Relaxed structures from a DFT study of these cases:
- a 2-atom Re cluster on a free monolayer of MoS2, with one top S in 16 missing
- a single Re adatom on a free monolayer of MoS2, with one top S in 16 missing
- a 3-atom Re cluster on a free monolayer of MoS2, with one top S in 16 missing
- a 4-atom Re cluster on a free monolayer of MoS2, with one top S in 16 missing
- a 5-atom Re cluster on a free monolayer of MoS2, with one top S in 16 missing
- a 6-atom Re cluster on a free monolayer of MoS2, with one top S in 16 missing

They can include metastable forms and reference structures, such as a clean host or a free molecule. Learned potentials proposed many of the starting structures, and made any amorphous part.

A slab (Mo16Re3S31, net moment 1 μB), relaxed in r2SCAN+rVV10 with the first atom held:
50
Lattice="12.6927 0 0 -6.3464 10.9922 0 0 0 21.7" pbc="T T F"
S 1.587 0.916 2.052
S -3.125 8.989 2.048
S 4.748 0.84 2.12
S 7.918 0.835 2.125
S 11.075 0.86 2.089
S 6.333 3.588 2.146
S -1.593 6.291 2.143
S -0.008 9.043 2.109
S 3.11 9.007 2.084
S 6.323 9.085 2.087
S -0.016 3.572 2.159
S 3.182 3.587 2.16
S 9.488 3.592 2.151
S 1.579 6.292 2.152
S 4.772 6.35 2.191
S 7.899 6.339 2.177
Mo -4.702 10.046 3.505
Mo -1.593 9.975 3.646
Mo 4.686 10.005 3.6
Mo -0.018 1.71 3.674
Mo 3.161 1.736 3.687
Mo 6.332 1.745 3.69
Mo 9.507 1.749 3.678
Mo -1.606 4.48 3.712
Mo 1.578 4.474 3.716
Mo 4.775 4.491 3.711
Mo 7.892 4.492 3.709
Mo -3.171 7.222 3.704
Mo -0.013 7.224 3.692
Mo 3.146 7.239 3.718
Mo 6.354 7.333 3.717
Mo 1.563 9.975 3.661
S 4.75 0.803 5.224
S 7.923 0.814 5.227
S -3.223 9.085 5.17
S -0.023 9.073 5.226
S 3.165 9.086 5.212
S 1.524 0.745 5.255
S 11.115 0.73 5.255
S -0.018 3.534 5.252
S 3.172 3.558 5.26
S 6.334 3.563 5.278
S 9.497 3.561 5.259
S -1.585 6.315 5.258
S 1.558 6.314 5.263
S 4.754 6.378 5.311
S 7.929 6.372 5.314
Re 6.464 9.636 5.523
Re 6.303 7.619 6.648
Re 6.18 9.293 8.089

A slab (Mo16Re3S31, net moment 1 μB), relaxed in r2SCAN+rVV10 with the first atom held:
50
Lattice="12.6927 0 0 -6.3464 10.9922 0 0 0 21.7" pbc="T T F"
S 1.587 0.916 2.052
S 4.7 6.393 1.909
S 8.043 6.437 1.912
S 6.343 9.201 1.948
S 4.763 0.947 2.004
S 7.937 0.95 1.988
S 11.147 1.021 1.951
S 0.038 3.708 2.013
S 3.184 3.676 2.016
S 6.349 3.693 1.981
S 9.556 3.708 1.973
S 1.596 6.45 2.016
S -1.546 6.457 2.003
S -3.184 9.208 2.038
S -0.01 9.205 2.013
S 3.151 9.198 1.951
Mo 6.338 7.28 3.364
Mo 9.536 1.881 3.526
Mo 4.777 4.619 3.544
Mo 7.957 4.618 3.509
Mo 3.207 7.383 3.529
Mo 1.596 10.11 3.542
Mo 4.732 10.149 3.468
Mo 3.201 1.844 3.567
Mo 0.003 1.878 3.58
Mo 6.356 1.869 3.552
Mo -1.563 4.623 3.554
Mo 1.613 4.619 3.574
Mo -3.139 7.361 3.564
Mo 0.018 7.374 3.571
Mo -4.816 10.047 3.58
Mo -1.588 10.137 3.569
S 7.91 6.481 5.031
S 11.108 0.936 5.076
S 4.781 0.958 5.138
S 7.956 0.957 5.09
S 0.012 3.717 5.123
S 3.206 3.698 5.117
S 6.378 3.711 5.085
S 9.524 3.708 5.089
S -1.561 6.44 5.118
S 1.63 6.471 5.11
S 4.815 6.533 5.108
S 0.019 9.211 5.119
S 3.273 9.22 5.113
S 1.559 0.923 5.17
S -3.195 9.165 5.175
Re 5.949 8.8 5.401
Re -5.083 9.965 6.51
Re 6.085 9.279 7.961

A slab (Mo16Re3S31, net moment 1 μB), relaxed in r2SCAN+rVV10 with the first atom held:
50
Lattice="12.6927 0 0 -6.3464 10.9922 0 0 0 21.7" pbc="T T F"
S 1.587 0.916 2.052
S 7.912 6.328 1.711
S -1.481 6.397 1.813
S 4.673 6.382 1.841
S 9.527 3.64 1.937
S 1.597 6.421 1.943
S -3.187 9.224 1.883
S 6.371 9.241 1.874
S 4.74 0.889 2.036
S 7.918 0.924 2.007
S 11.101 0.919 1.985
S 3.178 3.646 1.992
S 6.325 3.628 1.965
S -0.002 3.683 1.96
S -0.006 9.217 1.989
S 3.194 9.215 1.977
Mo -3.189 7.298 3.188
Mo 6.345 7.334 3.223
Mo 7.948 4.599 3.446
Mo 9.514 1.842 3.541
Mo -0.056 1.88 3.532
Mo -1.614 4.63 3.478
Mo 1.586 4.602 3.521
Mo 4.774 4.619 3.506
Mo 0.013 7.367 3.476
Mo 3.181 7.364 3.477
Mo 4.832 10.055 3.531
Mo 3.196 1.842 3.583
Mo 6.333 1.825 3.567
Mo -4.768 9.944 3.558
Mo -1.646 10.016 3.563
Mo 1.601 10.098 3.557
S 9.507 3.724 5.049
S 1.593 6.452 5.042
S -1.698 6.596 4.962
S 4.859 6.582 4.977
S 7.878 6.61 4.952
S 4.736 0.864 5.127
S 7.937 0.93 5.115
S 11.113 0.894 5.09
S 1.508 1.019 5.095
S -0.047 3.745 5.064
S 3.2 3.728 5.088
S 6.371 3.72 5.054
S -0.016 9.151 5.091
S 3.255 9.154 5.092
Re -3.453 8.469 5.472
Re 6.654 8.764 5.482
Re -4.726 10.319 6.559
S -2.897 9.35 7.519

A slab (Mo16Re3S31, net moment 1 μB), relaxed in PBEsol with the first atom held:
50
Lattice="12.6927 0 0 -6.3464 10.9922 0 0 0 21.7" pbc="T T F"
S 1.587 0.916 2.052
S 4.632 6.4 1.843
S 8.09 6.402 1.86
S 4.788 0.941 1.995
S 7.953 0.944 2.007
S 0.01 3.663 2.017
S 3.168 3.682 1.972
S 6.367 3.678 1.954
S 9.557 3.672 1.989
S -1.548 6.446 2.005
S 1.56 6.441 1.991
S -3.174 9.231 2.043
S 0.012 9.21 2.03
S 3.195 9.232 2.032
S 6.363 9.228 1.966
S 11.138 0.91 2.065
Mo 6.353 7.232 3.216
Mo 3.225 1.869 3.53
Mo 6.364 1.873 3.545
Mo 1.602 4.609 3.54
Mo 4.78 4.623 3.478
Mo 7.946 4.619 3.489
Mo -3.138 7.38 3.533
Mo 3.157 7.374 3.512
Mo 0.02 1.836 3.589
Mo 9.513 1.864 3.557
Mo -1.574 4.609 3.55
Mo 0.011 7.366 3.563
Mo -4.779 10.071 3.599
Mo -1.572 10.143 3.574
Mo 1.599 10.133 3.576
Mo 4.804 10.051 3.601
S 4.812 6.537 4.997
S 7.9 6.532 5.009
S 4.785 0.977 5.114
S 7.936 0.968 5.119
S 0.018 3.702 5.104
S 3.226 3.721 5.062
S 6.359 3.734 5.05
S 9.501 3.721 5.078
S -1.575 6.443 5.095
S 1.603 6.439 5.084
S 0.012 9.204 5.118
S 3.203 9.182 5.147
S 1.652 1.009 5.188
S 11.102 0.968 5.188
S -3.181 9.208 5.178
Re 6.364 8.414 5.421
Re -5.112 10.238 6.517
Re 5.299 10.217 6.546

A slab (Mo16Re3S31, net moment 1 μB), relaxed in rev-vdW-DF2 with the first atom held:
50
Lattice="12.6927 0 0 -6.3464 10.9922 0 0 0 21.7" pbc="T T F"
S 1.587 0.916 2.052
S 4.646 6.404 1.841
S 6.368 3.683 1.948
S 8.077 6.405 1.856
S 4.787 0.944 1.983
S 7.955 0.946 1.994
S 0.012 3.656 2.016
S 3.169 3.68 1.968
S 9.557 3.671 1.984
S -1.549 6.439 1.997
S 1.563 6.435 1.984
S -3.172 9.225 2.027
S 0.011 9.203 2.013
S 3.194 9.225 2.015
S 6.362 9.218 1.959
S 11.141 0.909 2.064
Mo 6.354 7.238 3.25
Mo 3.226 1.867 3.545
Mo 4.78 4.625 3.494
Mo 7.946 4.621 3.505
Mo -3.14 7.377 3.54
Mo 3.161 7.371 3.522
Mo 0.02 1.83 3.612
Mo 6.365 1.872 3.554
Mo 9.513 1.861 3.568
Mo -1.573 4.605 3.566
Mo 1.603 4.605 3.556
Mo 0.011 7.364 3.571
Mo 4.8 10.04 3.61
Mo -4.776 10.06 3.607
Mo -1.57 10.14 3.577
Mo 1.597 10.13 3.577
S 4.808 6.533 5.041
S 4.79 0.972 5.141
S 7.934 0.962 5.146
S 0.019 3.699 5.142
S 3.227 3.719 5.097
S 6.359 3.731 5.082
S 9.501 3.717 5.113
S -1.576 6.443 5.125
S 1.605 6.44 5.114
S 7.903 6.532 5.051
S 0.012 9.203 5.142
S 1.657 0.996 5.221
S 11.098 0.955 5.226
S -3.165 9.201 5.201
S 3.186 9.179 5.171
Re 6.359 8.466 5.464
Re -5.106 10.252 6.62
Re 5.305 10.24 6.663

A slab (Mo16Re3S31, net moment 1 μB), relaxed in PBEsol with the first atom held:
50
Lattice="12.6927 0 0 -6.3464 10.9922 0 0 0 21.7" pbc="T T F"
S 1.587 0.916 2.052
S 11.159 1.058 1.92
S 4.726 6.393 1.943
S 8.061 6.425 1.916
S 3.122 9.185 1.945
S 4.75 0.937 2.013
S 7.927 0.945 1.98
S 0.049 3.72 2.01
S 3.18 3.668 2.022
S 6.345 3.686 1.981
S 9.565 3.717 1.959
S -1.536 6.464 2.007
S 1.619 6.457 2.034
S -3.194 9.202 2.049
S -0.019 9.206 2.019
S 6.333 9.18 1.989
Mo 6.386 7.229 3.411
Mo 4.676 10.201 3.422
Mo 6.351 1.863 3.539
Mo 9.535 1.889 3.496
Mo -1.556 4.625 3.542
Mo 4.766 4.607 3.539
Mo 7.967 4.604 3.498
Mo 3.229 7.389 3.549
Mo 1.588 10.109 3.536
Mo 3.191 1.843 3.572
Mo 0.008 1.893 3.569
Mo 1.62 4.621 3.575
Mo -3.137 7.346 3.564
Mo 0.028 7.377 3.572
Mo -4.826 10.06 3.574
Mo -1.594 10.127 3.573
S 11.096 0.961 5.047
S 7.945 6.424 5.04
S 4.781 0.956 5.124
S 7.957 0.964 5.065
S 0.013 3.725 5.109
S 3.205 3.695 5.114
S 6.377 3.701 5.066
S 9.531 3.697 5.063
S -1.551 6.435 5.107
S 1.641 6.473 5.106
S 4.843 6.515 5.116
S 0.018 9.211 5.113
S 3.276 9.229 5.112
S 1.541 0.925 5.161
S -3.211 9.153 5.16
Re 5.854 8.889 5.295
Re -5.109 9.922 6.466
Re 6.037 9.102 7.784

A slab (Mo16Re3S31, net moment 1 μB), relaxed in rev-vdW-DF2 with the first atom held:
50
Lattice="12.6927 0 0 -6.3464 10.9922 0 0 0 21.7" pbc="T T F"
S 1.587 0.916 2.052
S 11.146 1.028 1.946
S 4.702 6.4 1.916
S 8.046 6.435 1.911
S 4.756 0.948 2.005
S 7.938 0.955 1.982
S 0.036 3.712 2.01
S 3.179 3.673 2.013
S 6.351 3.695 1.977
S 9.556 3.711 1.971
S -1.544 6.46 2.001
S 1.598 6.456 2.019
S -3.188 9.213 2.037
S -0.017 9.206 2.009
S 3.149 9.196 1.953
S 6.341 9.198 1.97
Mo 6.353 7.263 3.392
Mo 9.534 1.884 3.535
Mo 4.77 4.619 3.548
Mo 7.958 4.618 3.52
Mo 3.208 7.385 3.549
Mo 1.59 10.112 3.545
Mo 4.717 10.169 3.485
Mo 0.002 1.884 3.588
Mo 3.196 1.851 3.582
Mo 6.354 1.871 3.557
Mo -1.563 4.626 3.563
Mo 1.612 4.621 3.583
Mo -3.137 7.361 3.572
Mo 0.018 7.378 3.583
Mo -4.814 10.052 3.597
Mo -1.589 10.135 3.583
S 7.952 0.958 5.107
S 11.104 0.95 5.103
S 0.01 3.721 5.145
S 3.204 3.706 5.141
S 6.372 3.712 5.102
S 9.524 3.709 5.109
S -1.561 6.442 5.141
S 1.628 6.47 5.134
S 4.813 6.518 5.133
S 7.924 6.47 5.064
S 0.022 9.215 5.141
S 3.256 9.225 5.141
S 1.554 0.938 5.191
S 4.784 0.963 5.156
S -3.186 9.16 5.191
Re 5.942 8.83 5.391
Re -5.092 9.971 6.565
Re 5.978 9.257 7.875

A slab (Mo16Re4S31, net moment 2 μB), relaxed in r2SCAN+rVV10 with the first atom held:
51
Lattice="12.6927 0 0 -6.3464 10.9922 0 0 0 21.7" pbc="T T F"
S 1.587 0.916 2.052
S 9.558 3.696 1.941
S -1.508 6.431 1.945
S 4.711 6.416 1.923
S 8.038 6.41 1.853
S 6.34 9.188 1.927
S 4.75 0.963 2.002
S 7.921 0.964 1.957
S 11.133 0.968 1.983
S 0.05 3.69 1.986
S 3.199 3.683 2.027
S 6.333 3.702 1.972
S 1.621 6.442 1.994
S -3.143 9.203 1.961
S 0.011 9.205 1.974
S 3.193 9.203 1.977
Mo 6.404 7.302 3.342
Mo 6.354 1.877 3.54
Mo 9.514 1.881 3.502
Mo -1.547 4.613 3.52
Mo 7.961 4.61 3.48
Mo -3.104 7.351 3.468
Mo 0.036 7.369 3.532
Mo 3.205 7.385 3.538
Mo -4.762 9.972 3.53
Mo -1.562 10.123 3.545
Mo 1.591 10.141 3.517
Mo 4.794 10.119 3.486
Mo -0.009 1.884 3.57
Mo 3.194 1.862 3.587
Mo 1.617 4.617 3.566
Mo 4.795 4.643 3.558
S 7.985 6.463 5.015
S 1.551 0.849 5.128
S 4.789 0.954 5.119
S 7.948 0.969 5.082
S 11.097 1.018 5.132
S 0.017 3.717 5.119
S 3.211 3.717 5.127
S 6.391 3.718 5.08
S 9.532 3.713 5.058
S -1.554 6.443 5.068
S 1.62 6.465 5.099
S 4.873 6.609 5.097
S -3.164 9.144 5.086
S 0.029 9.205 5.088
S 3.186 9.238 5.097
Re 6.503 8.555 5.624
Re 5.012 10.164 6.434
Re -4.397 8.866 7.087
Re -5.531 10.832 7.122

A slab (Mo16Re4S31), relaxed in r2SCAN+rVV10 with the first atom held:
51
Lattice="12.6927 0 0 -6.3464 10.9922 0 0 0 21.7" pbc="T T F"
S 1.587 0.916 2.052
S -3.069 8.973 2.014
S 4.774 0.828 2.132
S -1.54 6.258 2.124
S 1.607 6.276 2.139
S 0.044 9.034 2.113
S 6.357 9.045 2.096
S 7.941 0.823 2.157
S 11.099 0.79 2.172
S 9.515 3.544 2.186
S 0.005 3.551 2.163
S 3.21 3.565 2.177
S 6.356 3.56 2.187
S 4.803 6.302 2.184
S 7.93 6.277 2.184
S 3.221 9.045 2.173
Mo -4.657 10 3.443
Mo -1.561 9.951 3.639
Mo -0.01 1.704 3.701
Mo 3.176 1.706 3.699
Mo 6.35 1.718 3.725
Mo 9.52 1.706 3.738
Mo -1.571 4.458 3.722
Mo 1.601 4.457 3.719
Mo -3.121 7.183 3.658
Mo 0.026 7.206 3.688
Mo 3.187 7.186 3.697
Mo 6.382 7.284 3.723
Mo 1.586 9.985 3.688
Mo 4.853 9.966 3.721
Mo 7.935 4.442 3.757
Mo 4.787 4.462 3.754
S 1.531 0.673 5.217
S 4.753 0.763 5.239
S -3.217 9.036 5.165
S -0.01 9.049 5.23
S 3.165 9.052 5.241
S 7.93 0.789 5.281
S 11.112 0.756 5.32
S 0.014 3.532 5.267
S 3.176 3.524 5.28
S 6.353 3.528 5.313
S 9.543 3.537 5.297
S -1.559 6.303 5.253
S 1.596 6.292 5.264
S 7.973 6.33 5.282
S 4.762 6.352 5.291
Re 6.891 9.353 5.69
Re 4.78 9.389 6.774
Re 7.213 7.569 7.122
Re 5 7.242 7.564

A slab (Mo16Re4S31), relaxed in r2SCAN+rVV10 with the first atom held:
51
Lattice="12.6927 0 0 -6.3464 10.9922 0 0 0 21.7" pbc="T T F"
S 1.587 0.916 2.052
S 9.562 3.701 1.943
S -1.506 6.437 1.941
S 4.72 6.427 1.922
S 8.042 6.418 1.856
S 6.344 9.193 1.928
S 4.752 0.97 2
S 7.924 0.975 1.955
S 11.131 0.975 1.978
S 0.054 3.698 1.981
S 3.206 3.689 2.024
S 6.338 3.711 1.973
S 1.626 6.45 1.988
S -3.142 9.206 1.963
S 0.013 9.213 1.969
S 3.193 9.216 1.972
Mo 6.414 7.31 3.346
Mo 6.356 1.887 3.539
Mo 9.517 1.885 3.504
Mo -1.541 4.62 3.518
Mo 7.966 4.62 3.481
Mo -3.098 7.353 3.47
Mo 0.039 7.376 3.527
Mo 3.208 7.394 3.531
Mo -4.76 9.974 3.532
Mo -1.557 10.13 3.543
Mo 4.8 10.129 3.479
Mo 1.591 10.152 3.51
Mo -0.01 1.895 3.563
Mo 3.194 1.868 3.584
Mo 1.621 4.626 3.56
Mo 4.799 4.654 3.557
S 7.993 6.469 5.023
S 1.551 0.861 5.12
S 4.79 0.962 5.114
S 7.948 0.975 5.08
S 11.102 1.027 5.135
S 0.024 3.724 5.112
S 3.212 3.725 5.121
S 6.395 3.728 5.078
S 9.538 3.72 5.056
S -1.545 6.449 5.066
S 1.625 6.473 5.091
S 4.873 6.619 5.092
S -3.145 9.147 5.086
S 0.035 9.211 5.083
S 3.192 9.249 5.079
Re 6.512 8.562 5.629
Re 5.014 10.158 6.433
Re -4.381 8.904 7.076
Re -5.529 10.864 7.106

A slab (Mo16Re4S31), relaxed in r2SCAN+rVV10 with the first atom held:
51
Lattice="12.6927 0 0 -6.3464 10.9922 0 0 0 21.7" pbc="T T F"
S 1.587 0.916 2.052
S 11.124 1.035 1.914
S 3.065 9.061 1.914
S 4.745 0.912 2.035
S 7.911 0.912 2.006
S -0.009 3.689 2.04
S 6.329 3.655 2.035
S 9.499 3.682 2.025
S 1.546 6.384 2.04
S -0.039 9.146 2.024
S 6.35 9.143 1.991
S 3.156 3.658 2.055
S -1.631 6.421 2.06
S 4.746 6.39 2.052
S 7.897 6.436 2.089
S -3.225 9.155 2.089
Mo 4.657 10.12 3.31
Mo 9.513 1.824 3.547
Mo 1.577 10.062 3.547
Mo 0.009 1.847 3.582
Mo 3.177 1.825 3.604
Mo 6.337 1.822 3.589
Mo -1.609 4.579 3.6
Mo 1.569 4.575 3.61
Mo 4.754 4.557 3.604
Mo 7.904 4.555 3.59
Mo -3.203 7.33 3.649
Mo -0.024 7.325 3.6
Mo 3.151 7.289 3.583
Mo 6.26 7.362 3.607
Mo -4.846 10.111 3.606
Mo -1.593 10.09 3.59
S 11.139 0.831 5.065
S 7.944 0.894 5.109
S 9.502 3.627 5.135
S 0.009 9.17 5.135
S 3.25 9.151 5.065
S 1.576 0.922 5.232
S 4.761 0.911 5.159
S 6.337 3.642 5.158
S -0.024 3.663 5.152
S 3.164 3.654 5.165
S -1.592 6.4 5.168
S 1.561 6.409 5.152
S 4.736 6.394 5.232
S 7.894 6.394 5.175
S -3.191 9.179 5.175
Re 5.761 9.482 5.502
Re 6.391 7.51 6.599
Re -4.908 9.924 6.599
Re 6.344 9.146 8.185

A slab (Mo16Re4S31), relaxed in r2SCAN+rVV10 with the first atom held:
51
Lattice="12.6927 0 0 -6.3464 10.9922 0 0 0 21.7" pbc="T T F"
S 1.587 0.916 2.052
S 6.303 9.07 1.929
S 1.503 6.483 2.044
S 3.228 3.616 2.056
S 4.755 6.361 2.139
S -3.113 9.053 2.08
S 3.023 9.114 2.053
S 4.808 0.89 2.155
S -0.049 3.573 2.228
S -1.641 6.313 2.242
S 7.904 6.348 2.228
S -0.006 9.187 2.197
S 7.98 0.966 2.32
S 11.139 1.051 2.326
S 6.362 3.648 2.266
S 9.522 3.615 2.379
Mo -4.798 10.043 3.439
Mo 4.796 10.012 3.427
Mo 1.61 4.612 3.481
Mo 3.148 1.757 3.628
Mo 3.153 7.278 3.649
Mo 4.704 4.568 3.733
Mo -0.06 7.325 3.71
Mo 6.296 7.369 3.682
Mo -1.628 10.066 3.708
Mo 0.188 1.738 3.844
Mo 6.296 1.819 3.812
Mo -3.23 7.304 3.759
Mo 1.586 10.075 3.775
Mo -1.532 4.548 3.873
Mo 7.9 4.582 3.86
Mo 9.515 1.827 3.979
S 2.939 3.551 5.24
S 1.506 6.32 5.197
S 4.724 6.448 5.246
S 3.353 9.124 5.153
S -3.326 9.237 5.225
S 4.612 0.874 5.313
S -1.598 6.433 5.342
S 7.831 6.513 5.325
S -0.04 9.145 5.278
S 7.823 0.873 5.39
S 6.246 3.67 5.356
S 9.529 3.718 5.441
Re 5.869 10.289 5.485
Re 1.804 0.351 5.6
Re 0.584 3.897 5.717
S 10.639 0.852 6.256
Re -0.008 1.784 6.614
S -0.155 3.802 7.827
S 1.655 0.813 7.865

A slab (Mo16Re4S31), relaxed in PBEsol with the first atom held:
51
Lattice="12.6927 0 0 -6.3464 10.9922 0 0 0 21.7" pbc="T T F"
S 1.587 0.916 2.052
S 4.706 6.417 1.924
S 8.05 6.409 1.859
S 6.333 9.203 1.928
S 4.75 0.964 2.011
S 7.92 0.97 1.966
S 11.126 0.972 1.987
S 0.049 3.688 1.996
S 3.205 3.688 2.035
S 6.335 3.709 1.985
S 9.559 3.7 1.956
S -1.508 6.428 1.952
S 1.617 6.44 1.997
S -3.133 9.198 1.961
S 0.008 9.206 1.982
S 3.183 9.207 1.98
Mo 6.41 7.306 3.322
Mo 6.355 1.882 3.541
Mo 9.515 1.883 3.508
Mo -1.546 4.614 3.522
Mo 7.963 4.62 3.485
Mo -3.1 7.352 3.47
Mo 0.034 7.37 3.53
Mo 3.198 7.386 3.531
Mo -4.751 9.976 3.509
Mo -1.563 10.122 3.546
Mo 1.586 10.143 3.516
Mo 4.78 10.123 3.484
Mo -0.009 1.877 3.566
Mo 3.189 1.865 3.582
Mo 1.617 4.619 3.563
Mo 4.796 4.653 3.561
S 7.984 6.478 5.013
S 1.55 0.833 5.106
S 4.788 0.958 5.106
S 7.947 0.97 5.075
S 11.097 1 5.114
S 0.019 3.712 5.105
S 3.21 3.72 5.114
S 6.393 3.724 5.072
S 9.533 3.716 5.052
S -1.552 6.445 5.062
S 1.617 6.464 5.086
S 4.878 6.634 5.07
S -3.162 9.148 5.087
S 0.027 9.204 5.078
S 3.178 9.235 5.08
Re 6.532 8.558 5.585
Re 4.997 10.125 6.395
Re -4.38 8.895 7.065
Re -5.544 10.838 7.065

A slab (Mo16Re4S31), relaxed in rev-vdW-DF2 with the first atom held:
51
Lattice="12.6927 0 0 -6.3464 10.9922 0 0 0 21.7" pbc="T T F"
S 1.587 0.916 2.052
S 4.718 6.428 1.928
S 8.04 6.417 1.864
S 6.342 9.201 1.937
S 4.751 0.965 2.006
S 7.922 0.97 1.965
S 11.126 0.966 1.992
S 0.049 3.689 1.995
S 3.203 3.691 2.03
S 6.337 3.71 1.98
S 9.559 3.7 1.954
S -1.509 6.432 1.954
S 1.62 6.446 1.997
S -3.14 9.201 1.965
S 0.011 9.208 1.98
S 3.19 9.212 1.985
Mo 6.411 7.315 3.362
Mo 9.514 1.884 3.527
Mo -1.545 4.615 3.541
Mo 7.962 4.619 3.502
Mo -3.102 7.354 3.492
Mo -4.753 9.98 3.544
Mo 1.587 10.147 3.535
Mo 4.792 10.12 3.513
Mo -0.009 1.879 3.585
Mo 3.191 1.868 3.596
Mo 6.355 1.884 3.557
Mo 1.618 4.622 3.58
Mo 4.797 4.655 3.574
Mo 0.036 7.372 3.55
Mo 3.203 7.389 3.552
Mo -1.563 10.124 3.563
S 1.555 0.851 5.15
S 4.787 0.961 5.142
S 7.944 0.973 5.113
S 0.022 3.714 5.144
S 6.39 3.725 5.109
S 9.533 3.718 5.091
S -1.549 6.446 5.101
S 1.62 6.466 5.125
S 7.991 6.467 5.056
S 4.871 6.622 5.12
S -3.154 9.149 5.13
S 0.027 9.207 5.117
S 3.176 9.237 5.12
S 11.095 1.017 5.163
S 3.211 3.723 5.15
Re 6.538 8.573 5.647
Re 5.001 10.143 6.475
Re -4.372 8.905 7.15
Re -5.534 10.863 7.151

A slab (Mo16Re4S31), relaxed in PBEsol with the first atom held:
51
Lattice="12.6927 0 0 -6.3464 10.9922 0 0 0 21.7" pbc="T T F"
S 1.587 0.916 2.052
S 11.121 1.048 1.909
S 3.05 9.053 1.909
S 4.74 0.914 2.037
S 7.906 0.912 2.008
S -0.012 3.692 2.038
S 6.321 3.654 2.037
S 9.494 3.682 2.026
S 1.539 6.38 2.038
S -0.045 9.145 2.026
S 6.353 9.137 1.987
S 3.153 3.657 2.058
S -1.637 6.422 2.062
S 4.743 6.383 2.052
S 7.894 6.435 2.091
S -3.229 9.154 2.091
Mo 4.65 10.12 3.285
Mo 9.51 1.823 3.539
Mo 1.573 10.06 3.539
Mo 0.007 1.848 3.571
Mo 3.173 1.825 3.602
Mo 6.333 1.821 3.583
Mo -1.613 4.578 3.592
Mo 1.565 4.573 3.603
Mo 4.749 4.555 3.602
Mo 7.9 4.553 3.584
Mo -3.207 7.328 3.647
Mo -0.027 7.323 3.592
Mo 3.146 7.285 3.571
Mo 6.254 7.361 3.598
Mo -4.851 10.111 3.598
Mo -1.597 10.09 3.584
S 11.14 0.82 5.037
S 3.257 9.15 5.037
S 4.758 0.91 5.147
S 7.941 0.892 5.095
S 6.334 3.64 5.147
S 9.498 3.626 5.119
S -0.028 3.662 5.136
S 1.558 6.409 5.136
S 0.006 9.169 5.119
S 1.566 0.919 5.217
S 3.157 3.654 5.154
S -1.593 6.397 5.153
S 4.731 6.4 5.217
S 7.886 6.393 5.156
S -3.197 9.182 5.156
Re 5.742 9.49 5.478
Re 6.389 7.508 6.565
Re -4.911 9.921 6.565
Re 6.347 9.141 8.159

A slab (Mo16Re4S31), relaxed in rev-vdW-DF2 with the first atom held:
51
Lattice="12.6927 0 0 -6.3464 10.9922 0 0 0 21.7" pbc="T T F"
S 1.587 0.916 2.052
S 11.125 1.038 1.91
S 3.067 9.064 1.911
S 4.744 0.917 2.029
S 7.91 0.917 2
S -0.01 3.693 2.035
S 3.155 3.663 2.049
S 6.328 3.659 2.029
S 9.497 3.688 2.02
S 1.547 6.389 2.035
S 6.354 9.144 1.996
S -0.042 9.15 2.02
S -1.635 6.428 2.057
S 4.749 6.397 2.052
S 7.894 6.441 2.09
S -3.227 9.163 2.09
Mo 4.658 10.123 3.323
Mo 3.178 1.83 3.613
Mo 6.336 1.826 3.596
Mo 9.514 1.828 3.552
Mo 0.008 1.851 3.59
Mo -1.61 4.583 3.607
Mo 1.569 4.579 3.617
Mo 4.754 4.56 3.612
Mo 7.902 4.558 3.599
Mo -0.024 7.329 3.606
Mo 3.15 7.294 3.592
Mo 6.259 7.367 3.625
Mo -4.847 10.115 3.626
Mo -1.592 10.097 3.599
Mo 1.577 10.066 3.552
Mo -3.205 7.335 3.661
S 11.136 0.841 5.086
S 7.944 0.898 5.127
S 3.243 9.156 5.086
S 4.762 0.918 5.18
S 6.335 3.644 5.179
S 9.502 3.631 5.154
S -0.025 3.669 5.172
S 3.163 3.659 5.186
S -1.591 6.403 5.188
S 1.559 6.413 5.173
S 7.898 6.392 5.195
S -3.183 9.183 5.196
S 0.01 9.174 5.154
S 1.577 0.935 5.255
S 4.729 6.393 5.255
Re 5.755 9.49 5.53
Re 6.393 7.505 6.638
Re -4.9 9.93 6.638
Re 6.345 9.149 8.239

A slab (Mo16Re5S31, net moment 1 μB), relaxed in r2SCAN+rVV10 with the first atom held:
52
Lattice="12.6927 0 0 -6.3464 10.9922 0 0 0 21.7" pbc="T T F"
S 1.587 0.916 2.052
S 4.764 0.907 2.043
S 11.108 0.98 1.977
S 6.341 3.638 2.043
S -0.025 3.686 2.045
S 3.152 3.658 2.035
S 1.541 6.396 2.045
S 3.103 9.1 1.978
S 6.346 9.143 2.039
S 7.935 0.897 2.062
S 9.505 3.654 2.067
S -1.599 6.401 2.053
S 4.745 6.385 2.052
S 7.895 6.418 2.097
S -3.213 9.164 2.097
S -0.013 9.152 2.067
Mo 4.713 10.085 3.446
Mo -0.001 1.845 3.585
Mo 3.189 1.837 3.599
Mo 6.343 1.816 3.618
Mo 9.528 1.805 3.611
Mo 4.748 4.537 3.598
Mo -1.603 4.581 3.627
Mo 1.57 4.572 3.605
Mo 7.898 4.551 3.616
Mo -3.145 7.294 3.597
Mo -0.024 7.315 3.625
Mo 3.147 7.296 3.585
Mo 6.259 7.353 3.627
Mo -4.84 10.113 3.627
Mo -1.594 10.094 3.616
Mo 1.599 10.056 3.611
S 11.177 0.82 5.134
S 3.276 9.12 5.134
S 4.756 0.918 5.178
S 7.941 0.894 5.164
S 1.586 0.994 5.184
S 6.327 3.64 5.178
S 9.501 3.634 5.169
S -0.016 3.66 5.159
S 3.16 3.654 5.162
S 4.677 6.347 5.184
S -1.597 6.401 5.225
S 1.566 6.402 5.158
S 7.914 6.401 5.178
S -3.188 9.156 5.179
S 0.001 9.163 5.168
Re 5.882 9.411 5.661
Re 6.3 7.26 6.605
Re -4.739 10.124 6.605
Re -3.947 7.757 7.002
Re 7.055 8.733 8.303
